Calculated properties

S at the O position (S_O) in MgO (magnesium oxide) (charge +1, spin 1/2, about D2h symmetry, nucleus: Mg with 5 O at 1.94 to 2.14 Å and 1 S at 2.32 Å, 2.32 Å from the atom with the most spin, mean of 4 alike) was studied in DD-PBE0 on HSE06 geometries (remark: the isotropic part lacks core polarization), where its isotropic ²⁵Mg hyperfine coupling a equals 2.02 MHz and its axial ²⁵Mg hyperfine coupling b (A∥ = a + 2b) equals -0.65 MHz.